[MS0] ordered AgAl₀.₅In₀.₅Se₂ (space group C2, No. 5) (remark: doubtful: it includes the strain energy of another functional's geometry): mixing energy relative to AgInSe₂ and AgAlSe₂ in the I-42d structure = 1.819 meV per atom